Calculated properties

| Compound | Space group | Method | Remark | Result |
|---|---|---|---|---|
| MnFe4CoRh2 | P4/mmm | DFT-r2SCAN | - | total magnetic moment per atom 2.40 μ_B/atom |
| Fm-3m TiC(100) on F-43m AlSb(100) | - | r2SCAN+rVV10 | this method failed a lab check: work of separation | work of interfacial separation 1.23 J m-2 |
| Fm-3m Pt(100) on Pm-3m UO3(100) | - | r2SCAN+rVV10 | this method failed a lab check: work of separation | work of interfacial separation 1.28 J m-2 |
| P63/mmc Mg(0001) on P6/mmm YSi2(10-11) | - | r2SCAN+rVV10 | - | work of interfacial separation 1.33 J m-2; shortest distance across the interface 2.68 Å; contact potential difference -0.311 eV |
| Nb6AuIn | P4/mmm | DFT-r2SCAN | - | formation energy from the elements -0.06 eV atom⁻¹ |
| orthorhombic platinum monogermanide (001) on a cubic sodium chloride (100) substrate | - | r2SCAN+rVV10 | this method failed a lab check: work of separation | work of interfacial separation 0.247 J m-2 |
| In0.5Ga0.5As0.0625Sb0.9375/In0.0625Al0.9375As0.375Sb0.625 on In0.125Al0.875Sb(001) | - | HSE06 + spin-orbit coupling | - | conduction band offset (In0.0625Al0.9375As0.375Sb0.625 relative to In0.5Ga0.5As0.0625Sb0.9375) 0.468 eV; valence band offset (In0.5Ga0.5As0.0625Sb0.9375 relative to In0.0625Al0.9375As0.375Sb0.625) 0.493 eV; theoretical energy gap of In0.5Ga0.5As0.0625Sb0.9375 0.239 eV; theoretical energy gap of In0.0625Al0.9375As0.375Sb0.625 1.20 eV |
| Ti19Si8 | Cmmm | DFT-r2SCAN | - | formation energy from the elements -0.61 eV atom⁻¹ |
| hexagonal Ta2AlC(0001) on a cubic lithium antimonide (110) substrate, fit 3 | - | r2SCAN+rVV10 | - | shortest distance across the interface 2.77 Å; interface dipole barrier 1.73 eV |
| monolayer tungsten disulfide on a zirconium silicon telluride electrode | - | r2SCAN+rVV10 with HSE06 band edges | this method failed a lab check: a barrier's change between two contacts, against spectra | ΦBn 1.11 eV; ΦBp 0.958 eV |
| Fm-3m NaCl(110) on Pnna SnWO4(010) | - | r2SCAN+rVV10 | - | work of interfacial separation 0.263 J m-2; shortest distance across the interface 2.96 Å; interface dipole barrier -0.164 eV |
| HfSSe/WSTe heterobilayer | - | HSE06 with r2SCAN's spin-orbit shift | unreliable, as it has next to no gap | theoretical energy gap of WSTe 1.65 eV; theoretical energy gap of HfSSe 1.41 eV |